First-principles data

tetragonal Cu2CaGeS4 [I-42m], Se incorporated on the S sublattice (Se(S)), 1 in every 16 substituted by DFT (LDA) (remark: doubtful: it includes the strain energy of another functional's geometry) => substitution energy 0.51 eV